Simulation summary

PBE predicts that tetragonal K3MnTe4Br in I4/mcm, tetragonal has a highest magnetic moment on any atom of 3.13 μB, a spontaneous magnetization of 0.00 T and an E(lowest non-FM order) − E(FM) of -3 meV per magnetic atom.
r²SCAN+rVV10 predicts that cubic K6HgCl8 in Fm-3m, cubic has a mean atomic volume of 31 A^3/atom.